DFT results

## HfNiCuAl (F-43m)
r²SCAN results
real part of the dielectric function at 633 nm: -0.31
imaginary part of the relative permittivity at 633 nm: 12

## Al2Ni9Nb (P4/mmm)
r²SCAN results
real part of the dielectric function at 633 nm: -8.1
imaginary part of the relative permittivity at 633 nm: 29

## In4CuPd (I422)
r²SCAN results
real part of the dielectric function at 633 nm: -13
imaginary part of the relative permittivity at 633 nm: 20

## YMg5 (P-62m)
r²SCAN results
real part of the dielectric function at 633 nm: -9.6
imaginary part of the relative permittivity at 633 nm: 21

## FeMn3N4 (I-42m)
r²SCAN results
real part of the dielectric function at 633 nm: 6.4
imaginary part of the relative permittivity at 633 nm: 13

## Al2Zn2MgBa (P-3m1)
r²SCAN results
real part of the dielectric function at 633 nm: 0.62
imaginary part of the relative permittivity at 633 nm: 35

## Al9Mg5 (R-3m)
r²SCAN results
real part of the dielectric function at 633 nm: -37
imaginary part of the relative permittivity at 633 nm: 26

## Al2Zn2Pd3 (R-3m)
r²SCAN results
real part of the dielectric function at 633 nm: -17
imaginary part of the relative permittivity at 633 nm: 12